Calculated properties

crystal  space group  case  theory  remark  result
InGaZnO4 with an amorphous structure  -  Ga atom (bonded to 4 O; 3.23 Å from the defect) at interstitial H (charge -1; as H on metal; nearest metals Zn at 1.7 Å, Ga at 1.7 Å, Zn at 2.7 Å, Ga at 3.2 Å and Ga at 3.2 Å)  DFT-r2SCAN  not checked against measurements; a learned potential made the glass; usually not the lowest form at this charge; without the cell's charged background, about 0.2 eV higher per unit of positive charge; with the core hole its sign may differ  initial-state Ga 1s core-level shift (CLS) from the mean Ga binding energy in the defect-free film -0.20 eV; ΔEB(Ga 1s, initial state) with respect to the same site in the defect-free cell -0.15 eV
α-cristobalite SiO2(101) with 4.9 Si-CH3 per nm²  -  band of the umbrella of CH3 bonded to Si (mixed with the Si-C stretch of CH3 bonded to Si; 8 modes per cell), slab model with a cell area of 1.6 nm²  DFT-PBEsol  not checked against measurements  infrared intensity I⊥ (per cell, field perpendicular to the surface plane) 170 km/mol
monoclinic HfO2  P21/c  N_O, O site with Hf coordination number 3 and average bond distance 2.08 Å, supercell moment 0 μB for charge +3, 1 μB for charge +2, metastable atomic arrangement for charge +2  DFT-HSE06  one charge is never the lowest (negative U); a lower electronic state was found; the carrier changes its orbital on the way; one vibration describes it poorly; from an extrapolated curve; such barriers missed their lab check, and real ones can be far lower  classical barrier for electron capture at charge state +3 (configuration-coordinate diagram) 0.00 eV